{"compound": "nitrogen loss from adsorbed HfHNCl (HfHNCl* → HfHCl* + N*) on the Hf/N-terminated HfN(100) slab", "method": "r2SCAN+rVV10//rev-vdW-DF2", "remark": "this method puts whole depositions too far uphill", "ΔE_r (each adsorbed species calculated separately) [eV]": 2.50}
{"compound": "CCCH2CH2CHO + O → CCCH2CH2CO + OH reaction with all species adsorbed on Ir(100)", "method": "harmonic transition-state theory on optB88-vdW//rev-vdW-DF2", "remark": "the same calculation in rev-vdW-DF2 missed its lab check on barriers", "common logarithm of the rate constant of the forward reaction in s⁻¹ per site, at 200 °C and unit coverages": 8.6, "common logarithm of the rate constant of the forward reaction in s⁻¹ per site, at 300 °C and unit coverages": 9.4, "common logarithm of the rate constant of the forward reaction in s⁻¹ per site, at 400 °C and unit coverages": 9.9, "log10 of the reverse rate constant in s⁻¹ at 300 °C, per site at unit coverages": 3.0}
{"compound": "diffusion of Mo in bulk bcc W", "method": "RPBE", "remark": "the same calculation in r2SCAN missed its lab check", "energy penalty for substitutional occupancy by Mo relative to its most stable state there [eV]": 0.00, "energy of substitutional Mo paired with an W-site vacancy, relative to the lowest-energy Mo state there [eV]": 3.16}
{"compound": "short-circuited VN(111)/Hf0.5Zr0.5O2(001)/VN(111) capacitor with a polar Pca2_1 film and V-terminated electrodes", "system": "8 cation planes thick, ordered alloy, rock-salt VN strained to fit the film, abrupt single-domain model, polarization counted from cubic fluorite, polarized from bottom to top, with one O moved from the film's outermost layer into the electrode at the top interface, one per 79 Å², neutral cell, planes counted from the interface that the polarization points away from", "method": "r2SCAN+rVV10", "remark": "not checked against measurements; an electrode reconstructed; the vacancy moved or changed its form; the defect may be spread over several sites", "defect-induced band-edge shift in cation plane 1 (referenced to E_F) [eV]": 0.00, "defect-induced band-edge shift in cation plane 2 (referenced to E_F) [eV]": 0.00, "defect-induced band-edge shift in cation plane 3 (referenced to E_F) [eV]": 0.00, "defect-induced band-edge shift in cation plane 4 (referenced to E_F) [eV]": 0.01, "defect-induced band-edge shift in cation plane 5 (referenced to E_F) [eV]": 0.01, "defect-induced band-edge shift in cation plane 6 (referenced to E_F) [eV]": 0.01}
{"compound": "amorphous mixed oxide of indium, gallium and zinc in the atomic proportions 3:1:1", "system": "In atom (bonded to 6 O; 2.99 Å from the defect) at interstitial H (charge -1; as a hydroxyl; nearest metals Ga at 2.4 Å, Ga at 2.4 Å, In at 3.0 Å, In at 3.0 Å and Zn at 3.3 Å)", "method": "LAK on r2SCAN geometries", "remark": "such values missed their lab check, which had only other elements; a learned potential made the glass; metals trap two of the electrons, and in HSE06 such forms are almost never as stable as charge +1; includes a lasting rearrangement of the glass", "¹¹⁵In nuclear quadrupole coupling constant (C_Q) [MHz]": -158}
{"compound": "polar orthorhombic (Pca21) ZrO2 with Ce on 12.5% of the cation sites", "system": "(111) film at -2% biaxial strain, one quasi-random Zr28Ce4O64 cell, uniform polarization reversal with oxygen crossing the cation planes, through Pbcm", "method": "r2SCAN+rVV10", "remark": "this method missed its lab check; real films switch at far lower fields", "forward intrinsic coercive field (maximum-slope estimate from the switching path) [MV/cm]": 12.0, "E_c (intrinsic, max. path slope, backward) [MV/cm]": 11.5}
{"compound": "O vacancy defect near the polar-face SiO2/4H-SiC interface, model no. 3", "system": "0.7 Å into the amorphous SiO2 from interface 1, the Si face, (0001), of 4H-SiC against SiO2, total charge 0, reaction: among the atoms of Si-Si + H2, a step that breaks H-H and forms Si-H and Si-H", "method": "RPBE", "remark": "one path at one site in one model; not checked against measurements", "E_IS − E(site⁰) − E(H2, gas) [eV]": 0.12, "final-state energy relative to the isolated neutral site and gas-phase H2 [eV]": -1.35}
{"compound": "interstitial O near the interface of Al2O3 on Al0.25Ga0.75N(0001)", "system": "0.9 Å into the amorphous Al2O3 from interface 1, the Ga face, (0001), of Al0.25Ga0.75N against Al2O3, bonded to 3 Al at charge +1, bonded to 3 Al at charge -2", "method": "TASK", "remark": "one site in one model; the defect moves or rebonds away from this site; the same calculation in HSE06 missed its lab check", "effective electron correlation energy, U_eff, of the defect in charge state -1 [eV]": -0.04}
{"compound": "bare bixbyite In2O3(111)", "system": "recoil ejection of In from the surface, kick 25° from the outward normal at a random open azimuth to the In atom, which has 5 In-O bonds to the surface and lies 0.87 Å below the highest atom, 1.78 nm² cell at 0 K, one trajectory after a recoil of 17.47 eV", "method": "r2SCAN molecular dynamics", "indium height increase Δh at 88.96 fs [angstrom]": 3.51, "indium height increase Δh at 108.15 fs [angstrom]": 4.06, "indium height increase Δh at 125.82 fs [angstrom]": 4.51, "indium height increase Δh at 146.82 fs [angstrom]": 5.01, "indium height increase Δh at 170.82 fs [angstrom]": 5.53}
{"compound": "Si(100)-(2×1), with one H on each dimer atom", "system": "etch step (*Si)2SiI2 → the surface without it + SiI2(g) (SiI2 leaving; once the site has reacted with 1 HI), 1.18 nm² cell", "method": "HSE06-D3(BJ)//r2SCAN+rVV10 with a ωB97M-V cluster correction", "remark": "r2SCAN+rVV10 missed its lab check on desorption", "ΔE_rxn (to separated products) [eV]": 3.50}
{"compound": "reaction of HfCl3F with HCl to form HfCl4 and HF in the gas phase", "method": "r2SCAN-D4//ωB97X-D3(BJ)", "remark": "the same calculation in ωB97M-V missed its lab check on transition metals' reaction enthalpies", "Δ_rH(298 K) [kJ mol⁻¹]": 26.5}
{"compound": "SiMe2(NMe2)2 adsorbed on bare monoclinic HfO2(001)", "system": "coverage 0.95 per nm², intact", "method": "r2SCAN+rVV10", "remark": "the surface is metastable, as it has a lower form; a bond of the surface opens", "shortest interfacial N-Hf bond, adsorbate N to substrate Hf [angstrom]": 2.32, "largest change in Si-N bond length on adsorption [angstrom]": 0.115, "largest change in C-N bond length on adsorption [angstrom]": 0.052, "largest change in Si-C bond length on adsorption [angstrom]": -0.015}
{"compound": "substitutional N on an O site near the amorphous Al2O3/amorphous InGa3Zn2O8 interface", "system": "2.5 Å into the amorphous InGa3Zn2O8 from interface 1", "method": "DFT (r2SCAN)", "remark": "one site in one model; shallow levels aren't counted; includes a wider rearrangement of the stack; a more oxidized form may be more stable", "most stable defect charge state with the Fermi energy at the amorphous InGa3Zn2O8 valence-band edge [e]": 5, "stable charge state at the CBM of amorphous InGa3Zn2O8 [e]": -1}
{"compound": "bare Mo(110)", "system": "C atom (bonded to 3 H and C; one of 2 alike) of intact adsorbed SiH3(NEt2), coverage 0.89 per nm²", "method": "r2SCAN ΔSCF on r2SCAN+rVV10 geometries", "remark": "not checked against measurements; at best metastable, as a reacted form is lower", "initial-state part of the C 1s shift (relative to C bonded to 3 H and C in gaseous SiH3(NEt2), after adding the adsorbate-free surface's work function) [eV]": 1.04}
{"compound": "reaction Rh(acac)(cod)* → Rh(cod)* + acac* on Rh(211) precovered with 1.1 acac per nm²", "system": "1.78 nm² cell, acac: acetylacetonate, cod: 1,5-cyclooctadiene", "method": "harmonic transition-state theory on RPBE//rev-vdW-DF2", "remark": "the barrier may be far too high, as the path may not begin at the reactant's lowest pose; may be too fast, as any rise to the separated fragments isn't counted; the reactant is unbound in this method, so this means little", "log₁₀ of the forward rate constant k_f (s⁻¹) at 200 °C": -1.5, "log₁₀ of the forward rate constant k_f (s⁻¹) at 300 °C": 1.3, "log₁₀ of the forward rate constant k_f (s⁻¹) at 400 °C": 3.2}
{"compound": "dangling bond on a Ga atom bonded to three N, with Cl added, near the interface of SiO2 on the polar orientations of GaN", "system": "0.6 Å into the GaN from interface 1, the Ga face, (0001), of GaN against SiO2", "method": "HISS", "remark": "one site in one model; one charge is only metastable; a lower structure may be missing; the passivant doesn't stay bonded at the defect; the defect moves or rebonds away from this site; its depth differs with its charge; the same calculation in HSE06 missed its lab check", "thermodynamic charge transition level ε(-1/-2) referenced to the GaN valence band maximum [eV]": 4.89}
{"compound": "α-quartz SiO2(0001) with 9.7 geminal silanols per nm²", "system": "etch step (*O)SiF3 + PF3(g) → *OPF2 + SiF4(g) (PF3 breaking the last Si-O back bond; once the site has reacted with 1 HF), 1.44 nm² cell", "method": "r2SCAN+rVV10", "remark": "not checked against measurements; a better way to the gas may need less", "E_des of the gaseous product [eV]": 0.32}
{"compound": "zinc-blende InP", "space_group": "F-43m, No. 216", "system": "copper at the indium position (CuIn), charge -2, atom: In with 4 P at 2.53 to 2.59 Å, 4.1 Å from the defect", "method": "HSE06 ΔSCF on r2SCAN geometries", "remark": "such values missed their lab check, which had only other elements; one k-point can split like atoms by about 0.3 eV", "In 3d BE shift vs. pristine crystal [eV]": -0.60}
{"compound": "BN", "space_group": "P63/mmc, No. 194", "system": "layered hexagonal structure, in tension along [2-1-10], other stresses relaxed", "method": "rev-vdW-DF2", "remark": "past the first instability in r2SCAN+rVV10", "true tensile stress at 25% strain [GPa]": 106.5, "true tensile stress at 27.5% strain [GPa]": 108.9, "true tensile stress at 30% strain [GPa]": 110.3, "true tensile stress at 31.2% strain [GPa]": 111.2, "true tensile stress at 32.5% strain [GPa]": 111.1, "true tensile stress at 35% strain [GPa]": 112.1}
{"compound": "a-SiC:H with 42 at.% H (modeled as Si40C44H60)", "system": "reaction Si-C + HCl → Si-Cl + H-C of one molecule with one Si-C bond, at one 1.88 Å bond picked for a low transition state, with the attacked Si bonded to 3 C and 1 Si, and the leaving C to 2 H and 2 Si at angles of 111°, 111° and 112° to the bond", "method": "r2SCAN+rVV10", "remark": "not checked against measurements; the glass is a bond-switching model", "pre-reactive complex energy relative to the separated reactants (free molecule and empty glass) [eV]": -0.34}
{"compound": "zinc blende Al0.67Sc0.33N with Ca on 2.08% of the cation sites and Ti on 2.08% of the cation sites", "system": "stress-free, one quasi-random Al30Sc16TiCaN48 cell", "method": "DFT (LDA)", "remark": "not checked against measurements", "relative energy with respect to the wurtzite phase [meV per formula unit]": 119.7}
{"compound": "wurtzite ZnO", "system": "pair made of silicon at the zinc position and silver at the zinc position (SiZn–AgZn), charge +2, spin 1/2, about C1 symmetry, nucleus: Ag with 3 O at 2.06 to 2.13 Å, part of the defect and with the most spin", "method": "PBEsol on HSE06 geometries", "net spin within the atom's Voronoi cell [electrons]": 0.309}
{"compound": "H interstitial in amorphous In-Ti-O (In:Ti = 5:1)", "system": "mean over sites, Fermi level at the conduction band minimum, against ½H2", "method": "DD-PBE0", "remark": "a learned potential made the glass; not checked against measurements; single trapped electrons weren't searched, and may be lower in hybrids", "energy of formation for charge state +1 [eV]": -0.44, "formation energy E_f of the -1 charge state (-1 state restricted to the hydride) [eV]": 0.81}
{"compound": "amorphous mixed oxide of indium, gallium and zinc in the atomic proportions 1:3:6", "system": "Ga atom (neighbours O at 1.82, 1.83 and 1.88 Å; H at 1.61 Å; nearest metal Zn at 2.91 Å; 1.61 Å from the defect) at an O vacancy holding two H (charge 0; as two H on metals; the missing O was bonded to 1 Ga and 3 Zn; nearest metals Ga at 1.6 Å, Zn at 2.1 Å, Zn at 2.2 Å, Zn at 2.7 Å and Zn at 3.4 Å)", "method": "DFT (r2SCAN)", "remark": "not checked against measurements; a learned potential made the glass; with the core hole its sign may differ", "Ga 1s XPS binding energy shift (initial-state approximation) referenced to the mean of all Ga sites in the defect-free film [eV]": 0.27, "initial-state Ga 1s core-level binding energy shift relative to the same atom in the defect-free structure [eV]": 0.48}
{"compound": "gas-phase dissociative ionization e⁻ + GeH2(NMe2)2 → GeH2(NMe2)⁺ + NMe2 + 2 e⁻", "method": "CCSD(T)//ωB97X-D3(BJ)", "remark": "not checked against measurements", "0 K thermochemical threshold energy [eV]": 9.48}
{"compound": "amorphous Cu50Zr50 with one added K atom", "system": "relaxed from the largest voids, mean over sites", "method": "PBEsol on r2SCAN geometries", "remark": "not checked against measurements; a learned potential made the glass", "E_sol (ref. bulk K) [eV]": 3.68, "transition-state solution energy for the easiest hop, relative to bulk potassium [eV]": 4.57}
{"compound": "Pbcn-phase HfO2 with Al and P substituting 3.12% and 3.12% of the cations, respectively", "system": "stress-free, one quasi-random Hf30AlPO64 cell", "method": "DFT (r2SCAN)", "remark": "not checked against measurements; a more distorted form of the stress-free polar phase is lower", "E − E_Pca2_1 [meV per formula unit]": 7.4}
{"compound": "monoclinic ZrO2", "system": "tin at the zirconium position (SnZr), charge -1, spin 1/2, about C1 symmetry, nucleus: O with 3 Zr at 2.12 to 2.21 Å, 2.53 Å from the atom with the most spin", "method": "r2SCAN on HSE06 geometries", "remark": "this charge is never the stable one", "¹⁷O quadrupole coupling constant [MHz]": 0.82, "net spin within the atom's Voronoi cell [electrons]": 0.043}
{"compound": "transition state of the gas-phase protolysis Ni(Me-amd)2 + N2H4 → Ni(Me-amd)(NH2NH) + HMe-amd", "system": "singlet path; HMe-amd: N,N'-dimethylacetamidine, Me-amd: N,N'-dimethylacetamidinate", "method": "ωB97X-D3(BJ)", "d(H–N) of the forming bond [angstrom]": 1.23, "MBO(H···N) for the bond being formed": 0.54}
{"compound": "amorphous In-Ga oxide (In:Ga = 1:2)", "system": "O atom (bonded to 3 Ga; 3.95 Å from the defect) at interstitial H (charge -1; as H on metal; nearest metals In at 1.8 Å, Ga at 1.9 Å, Ga at 2.6 Å, In at 2.7 Å and Ga at 3.2 Å)", "method": "DFT (r2SCAN)", "remark": "such values missed their lab check; a learned potential made the glass; usually not the lowest form at this charge", "¹⁷O quadrupole coupling constant (C_Q) [MHz]": 6.11, "electric field gradient asymmetry parameter": 0.20}
{"compound": "initially bare cubic TaN(100), then modified (N replaced by O: 1.3 per nm²)", "system": "recoil ejection of O from the surface, kick along the outward normal to the O atom, which has 1 O-Ta bond to the surface and is outermost, 0.77 nm² cell at 0 K, one trajectory after a recoil of 9.049 eV", "method": "r2SCAN molecular dynamics", "atomic-sphere magnetic moment of the O at t = 5.51 fs [μ_B]": 0.00, "atomic-sphere magnetic moment of the O at t = 12.94 fs [μ_B]": 0.91, "atomic-sphere magnetic moment of the O at t = 23.48 fs [μ_B]": 1.15, "atomic-sphere magnetic moment of the O at t = 35.14 fs [μ_B]": 1.26, "atomic-sphere magnetic moment of the O at t = 51.83 fs [μ_B]": 1.30}
{"compound": "an SnS-type monolayer of SnSiSeTe (Si and Te above, Sn and Se below)", "system": "lowest form kept from a search in a 3×1 cell, on the polar form's lattice, space group P1", "method": "r2SCAN+rVV10", "remark": "not checked against measurements; only roughly relaxed, and may have returned to the polar or another known form", "absolute potential difference between the vacua on its two sides [V]": 0.44, "thickness measured from the bottom atomic plane to the top atomic plane [angstrom]": 5.13}